First-principles data

According to r²SCAN+rVV10, a film of orthorhombic IrSi (010) on cubic ScF₃ (110) has a smallest cross-interface atomic separation of 1.68 Å and an interface dipole of -1.74 eV.
At the r²SCAN+rVV10 level, a film of hexagonal Zr (0001) on zinc-blende BeTe (110) (remark: this method failed a lab check: work of separation) shows a work of interfacial separation of 1.91 J/m².
At the r²SCAN+rVV10 with HSE06 band edges level, P21/c SrNb2O6(011) on Cmcm BaZnOS(001), fit 2 shows a band offset VBM(film) − VBM(substrate) of -2.11 eV and a band offset CBM(film) − CBM(substrate) of -0.976 eV.
According to r²SCAN+rVV10 with HSE06 band edges, Fm-3m Al(100) on I-42d CuInSe2(110), fit 2 (remark: this method failed a lab check: a barrier's change between two metals on one substrate) has a Schottky barrier Φn of -0.200 eV and a Schottky barrier Φp of 0.941 eV. Experimentally, Al on CuInSe2 (chalcopyrite) has a Schottky barrier for holes of 0.8 eV (effective barrier height, C/V).